compound, symmetry, case, method, remark, result
K2CdSbH, P21/m, "(010) surface, 9.6 Å film", HSEsol, -, electron affinity (EA) 1.80 eV
HfTe5, Cmcm, "Ta substitutional on Hf, sublattice concentration 1/6", DFT (r2SCAN), doubtful: it includes the strain energy of another functional's geometry, substitutional energy 2.01 eV
SrCuMnSe3, Cmcm, "neutral native Se interstitial, simulation box of 36 atoms", DFT-PBEsol, -, D(E) averaged from about 0.4 eV below to about 0.4 eV above E_F 0.327 states/eV per atom; spin polarisation of the electronic states near the Fermi level 68.07 %; cell spin magnetic moment 24 μ_B; maximum spin magnetic moment on a single atom 3.880 μ_B
CaPtGa2, Cmcm, "(001) surface plane, 3.5 Å slab", DFT-PBEsol, -, surface energy 1.23 J/m²
Ge9Si2C, P3m1, -, GFN1-xTB (tight binding), -, D(E) averaged from about 0.4 eV below to about 0.4 eV above E_F 0.153 states/eV per atom
K2CaSn2S4, C2/m, -, hybrid DFT (HSE06), -, shortest interatomic contact 2.474 Å
LaZn2GaGe, P4/nmm, -, DFT-PBEsol, -, D(E) averaged from about 0.4 eV below to about 0.4 eV above E_F 0.257 states/eV per atom
Cr5Mn, -, "(100) slab, t_film ≈ 13 Å, surface ∥ parent {100}_cubic, outermost Cr → Fe", DFT (r2SCAN), "doubtful: the cells may be in different spin or electronic states, so their differences needn't come from the stated change", spin polarisation of the electronic states near the Fermi level -23.29 %
In2AlPBi2, I-4m2, -, DFT (r2SCAN), -, mean atomic volume 31.8 Å³ per atom
MnFe4Co, P3m1, -, DFT-PBEsol, -, elastic stiffness c33 641.2 GPa; elastic stiffness c44 167.8 GPa; Poisson's ratio ν_H in the Hill approximation 0.253; polycrystalline longitudinal sound velocity 7.757 km s⁻¹; polycrystalline transverse sound velocity 4.462 km s⁻¹; Debye temperature from elastic constants 687.1 K
Ru3Co4Ag, P1, -, DFT (r2SCAN), -, net magnetic moment μ 1.01 Bohr magnetons per atom
HfSnS2Te2, P-3m1, "neutral S vacancy defect, simulation box of 24 atoms", r2SCAN+D3(BJ), -, mean radial shift ⟨Δr⟩ of the defect's first neighbours (negative if inward) 0.048 Å; greatest distance moved by any host atom 0.606 Å
Ti4CoIr3As4, P-43m, -, DFT (r2SCAN), -, effective mass of electrons 0.63 m0
Sr4PbSe5, I4/m, -, HISS+SOC, -, calculated lowest direct bandgap 2.384 eV
TiCuAl, P-6m2, "(11-20) surface plane, 10.5 Å slab", DFT (r2SCAN), -, surface energy 2.01 J/m²
Mg2La3Ag, P4/mmm, -, hybrid DFT (HSE06), -, D(E) averaged from about 0.2 eV below to about 0.2 eV above E_F 0.805 states/eV per atom
HfZrCSb, P-3m1, "(11-20) surface plane, 5.1 Å slab", DFT (r2SCAN), -, surface energy 1.78 J/m²
Cs2K2Na4Te3Se, Pm, -, B1WC, doubtful: it includes the strain energy of another functional's geometry, mixing enthalpy with respect to P21/m CsKNa2Te2 and P21/m CsKNa2Se2 10.04 meV/atom
SnGe3Si2N8, R-3m, "neutral Si vacancy defect, simulation box of 56 atoms", hybrid DFT (HSE06), -, calculated maximum gap around the Fermi energy 1.408 eV; calculated gap between the highest occupied and lowest unoccupied levels 0.000 eV; cell spin magnetic moment 3.998 μ_B; maximum spin magnetic moment on a single atom 0.533 μ_B
BaCaGeS4, P21/m, "Cl substituting for S (site 1 of 3), 1 in 16", DFT (LDA), -, cell spin magnetic moment 1 μ_B; maximum spin magnetic moment on a single atom 0.239 μ_B
HfZrS2Te2, -, "Sb substituting for Te in a sheet, 25% Sb", DFT-PBEsol, doubtful, work function 5.32 eV
HfFe4Al8, I4/mmm, "Ga substitutional on Al (12-fold site), sublattice concentration 1/32", DFT-PBEsol, -, substitutional energy 0.18 eV
SrCaGa4O8, Imm2, "neutral F interstitial, 28-atom cell, from the pure elements", OFR2, doubtful: it includes the strain energy of another functional's geometry, E_f -1.06 eV
Rh3PtTe8, C2/m, -, rev-vdW-DF2, -, D(E) averaged from about 0.4 eV below to about 0.4 eV above E_F 0.457 states/eV per atom